LiPd$_{7}$ (Fm$\bar{3}$m) | r2SCAN meta-GGA | Im ε$_{inter}$ at ħω = 0.5 eV 105 | Im ε$_{inter}$ at ħω = 0.75 eV 58 | Im ε$_{inter}$ at ħω = 1 eV 42 | Im ε$_{inter}$ at ħω = 1.25 eV 34 | Im ε$_{inter}$ at ħω = 1.5 eV 26 | Im ε$_{inter}$ at ħω = 2 eV 14